Calculated properties

Crystal, System, Functional, Remark, Result
"SiO₂ (amorphous, free surface OH: 1.4 nm⁻²)", "etch step (*O)3Si(OH) + HF(g) + HF(g) → (*O)3SiF + HF(g) + H2O(g) (HF replacing OH, with a second HF as the proton's relay), Si site with initial Si-O bond lengths of 1.62, 1.64, 1.64 and 1.66 Å, cleavage of the 1.62 Å bond, 1.45 nm² surface cell", transition-state theory on RPBE//r2SCAN+rVV10, "r2SCAN+rVV10 missed its lab check on barriers; one patch of a glass that a learned potential made; one site of one small amorphous model; other bonds change too; the surface is metastable, as it has a lower form", log10(k/s⁻¹) for barrier crossing from the adsorbed state at 25 °C -2.3; log10(k/s⁻¹) for barrier crossing from the adsorbed state at 250 °C 3.5
clean Si(001)-2×1, "reaction Al (second layer) + Si (top layer) → Al (top layer) + Si (second layer) (direct exchange between the top two layers; the two bonded atoms swap places directly, with no adatom or vacancy to help), 2.36 nm² cell", transition-state theory on HSE06-D3(BJ)//r2SCAN+rVV10, not checked against measurements; its electronic state is in doubt, "log10 of the rate coefficient for crossing the barrier, in s⁻¹, at 400 °C 1.4; log10 of the rate coefficient for crossing the barrier, in s⁻¹, at 600 °C 4.3; log10 of the rate coefficient for crossing the barrier, in s⁻¹, at 800 °C 6.0; log10 of the rate coefficient for crossing the barrier, in s⁻¹, at 1000 °C 7.2"
otherwise clean pseudomorphic Si₀.₇₅Ge₀.₂₅(001)-2×1 on Si (−1.0% in-plane strain), "reaction Cl* + H* → HCl(g) (recombinative desorption) at neighbouring atoms of two dimers in one row (Si-Cl and Si-H), periodic surface cell, 2.36 nm²", transition-state theory on r2SCAN+rVV10, this method missed its lab check on barriers; one random arrangement of the alloy; the products lie above the transition state; the saddle may be that of another motion, "log10 of the rate coefficient for crossing the barrier, in s⁻¹, at 400 °C -3.0; log10 of the rate coefficient for crossing the barrier, in s⁻¹, at 600 °C 1.0; log10 of the rate coefficient for crossing the barrier, in s⁻¹, at 800 °C 3.6; log10 of the rate coefficient for crossing the barrier, in s⁻¹, at 1000 °C 5.3"
H-covered Si(001)-2×1 with one As atom in place of the first atom's dimer partner, "reaction H* + H* → H2(g) (recombinative desorption) at neighbouring atoms of two dimers in one row (Si-H and Si-H), As without H, 2.36 nm² supercell", transition-state theory on rev-vdW-DF2//r2SCAN+rVV10, r2SCAN+rVV10 missed its lab check on barriers, "log10 of the rate coefficient for crossing the barrier, in s⁻¹, at 400 °C -1.2; log10 of the rate coefficient for crossing the barrier, in s⁻¹, at 600 °C 2.3; log10 of the rate coefficient for crossing the barrier, in s⁻¹, at 800 °C 4.6; log10 of the rate coefficient for crossing the barrier, in s⁻¹, at 1000 °C 6.1"
H-terminated AlN(0001), "reaction GaH(g) + H* → GaH2* (insertion in a surface bond) at a surface Al atom, three-quarters of the surface atoms H-terminated, A = 1.00 nm² per cell", transition-state theory on r2SCAN+rVV10, not checked against measurements, log10(k/s⁻¹) from the adsorbed state at 1100 °C 8.7; log10(k/s⁻¹) from the adsorbed state at 1350 °C 9.4; log10(k/s⁻¹) from the adsorbed state at 1600 °C 9.9
H-passivated Si(001)-(2×1) with −1.5% biaxial in-plane strain, "reaction H* + H* → H2(g) (recombinative desorption; both atoms leave one Si atom) with both atoms from the first of two neighbouring top atoms that aren't dimerised (SiH-H and SiH-H), periodic surface cell, 2.29 nm²", transition-state theory on RPBE//r2SCAN+rVV10, r2SCAN+rVV10 missed its lab check on barriers; a higher saddle may lie on the way, "log10 of the rate coefficient for crossing the barrier, in s⁻¹, at 400 °C 1.3; log10 of the rate coefficient for crossing the barrier, in s⁻¹, at 600 °C 4.4; log10 of the rate coefficient for crossing the barrier, in s⁻¹, at 800 °C 6.4; log10 of the rate coefficient for crossing the barrier, in s⁻¹, at 1000 °C 7.8"
H-terminated Si(001)-(2×1), "reaction SnCl2(g) + H* → SnHCl2* (insertion in a surface bond) at a surface Ge atom next to Ge, slab area 2.36 nm² per cell", transition-state theory on r2SCAN+rVV10, not checked against measurements, log10(k/s⁻¹) from the adsorbed state at 800 °C 6.5; log10(k/s⁻¹) from the adsorbed state at 1000 °C 7.6
H/Ge(111) at a coverage of one H on every top-layer Ge atom, "etch step (*Ge)3GeH + HF(g) + NH3(g) → (*Ge)3GeF + H2(g) + NH3(g) (HF replacing H, with NH3 as the proton's relay), supercell cross-section 1.25 nm²", transition-state theory on r2SCAN+rVV10, this method missed its lab check on barriers, log10(k/s⁻¹) for barrier crossing from the adsorbed state at 25 °C -7.8; log10(k/s⁻¹) for barrier crossing from the adsorbed state at 250 °C 0.5; log10(k/s⁻¹) for barrier crossing from the adsorbed state at 600 °C 4.9